Sc$_{3}$N$_{2}$ (R$\bar{3}$m) was studied in DFT (r2SCAN), where its crystal density equals 3.80 g/cm3, its atomization energy per atom equals 6.07 eV per atom and its electronic DOS g(E$_{F}$) equals 0.514 per eV per atom.

Within DFT (r2SCAN), Mn5B6 (Cmmm) is found to have a crystal density of 6.24 g/cm3, a formation energy ΔE$_{cp}$ relative to the most competing phases of 17 meV per atom, an atomization energy per atom of 5.26 eV per atom and an electronic DOS g(E$_{F}$) of 0.29 per eV per atom.

Within DFT (r2SCAN), NaInO (C2/m) is found to have a crystal density of 4.85 g/cm3, a formation energy ΔE$_{cp}$ relative to the most competing phases of 217 meV per atom, an atomization energy per atom of 3.23 eV per atom and an electronic DOS g(E$_{F}$) of 0.19 per eV per atom.

CuAsTe (Pbcn) was studied in DFT (r2SCAN), where its crystal density equals 5.95 g/cm3, its formation energy ΔE$_{cp}$ relative to the most competing phases equals 6 meV per atom, its atomization energy per atom equals 3.07 eV per atom and its electronic DOS g(E$_{F}$) equals 0.12 per eV per atom.

Within DFT (r2SCAN), Co$_{3}$NiCa$_{4}$Si$_{8}$O$_{24}$ (P1) is found to have a crystal density of 3.78 g/cm3, a formation energy ΔE$_{cp}$ relative to the most competing phases of 10 meV per atom and an atomization energy per atom of 6.09 eV per atom.

GaSbO$_{4}$·H$_{2}$O (P$\bar{1}$) was studied in DFT (r2SCAN), where its crystal density equals 4.67 g/cm3, its formation energy ΔE$_{cp}$ relative to the most competing phases equals 168 meV per atom and its atomization energy per atom equals 4.04 eV per atom.

V$_{4}$SrO$_{10}$ (P$\bar{1}$) was studied in r2SCAN+U, where its crystal density equals 3.89 g/cm3 and its formation energy ΔE$_{cp}$ relative to the most competing phases equals -8 meV per atom.

Within DFT (r2SCAN), Sc$_{4}$Sr$_{3}$O$_{9}$ (R3) is found to have a crystal density of 4.45 g/cm3, a formation energy ΔE$_{cp}$ relative to the most competing phases of 39 meV per atom and an atomization energy per atom of 6.45 eV per atom.

Within DFT (r2SCAN), Fe$_{6}$Si$_{2}$B (P$\bar{6}$2m) is found to have a crystal density of 6.94 g/cm3, a formation energy ΔE$_{cp}$ relative to the most competing phases of -21 meV per atom, an atomization energy per atom of 5.10 eV per atom and an electronic DOS g(E$_{F}$) of 0.36 per eV per atom.

Nb$_{2}$YO$_{5}$N (Pnma) was studied in DFT (r2SCAN), where its crystal density equals 5.57 g/cm3, its formation energy ΔE$_{cp}$ relative to the most competing phases equals 78 meV per atom and its atomization energy per atom equals 6.89 eV per atom.

Within DFT (r2SCAN), Pd$_{6}$FeTi (P4/mmm) is found to have a crystal density of 10.56 g/cm3, a formation energy ΔE$_{cp}$ relative to the most competing phases of 2 meV per atom, an atomization energy per atom of 4.66 eV per atom and an electronic DOS g(E$_{F}$) of 0.37 per eV per atom.

SnInAgS$_{4}$ (Imma) was studied in DFT (r2SCAN), where its crystal density equals 4.92 g/cm3, its formation energy ΔE$_{cp}$ relative to the most competing phases equals -22 meV per atom and its atomization energy per atom equals 3.47 eV per atom. Measurements on SnInAgS4 (spinel, Fd-3m) find a density of 4.923 g/cm³ (X-ray density).

Sc2MgH2 (I4/mmm) was studied in DFT (r2SCAN), where its crystal density equals 2.64 g/cm3, its formation energy ΔE$_{cp}$ relative to the most competing phases equals -10 meV per atom, its atomization energy per atom equals 3.36 eV per atom and its electronic DOS g(E$_{F}$) equals 0.33 per eV per atom.

half-Heusler BiNiY was studied in DFT (r2SCAN), where its crystal density equals 8.83 g/cm3, its formation energy ΔE$_{cp}$ relative to the most competing phases equals -3 meV per atom and its atomization energy per atom equals 4.44 eV per atom.

Ti4SnSb (P-6m2) was studied in DFT (r2SCAN), where its crystal density equals 6.57 g/cm3, its formation energy ΔE$_{cp}$ relative to the most competing phases equals 62 meV per atom, its atomization energy per atom equals 4.49 eV per atom and its electronic DOS g(E$_{F}$) equals 0.60 per eV per atom.

Pb4Se3S (P4/mmm) was studied in r2SCAN+rVV10, where its crystal density equals 8.06 g/cm3, its formation energy ΔE$_{cp}$ relative to the most competing phases equals 7 meV per atom and its atomization energy per atom equals 3.61 eV per atom.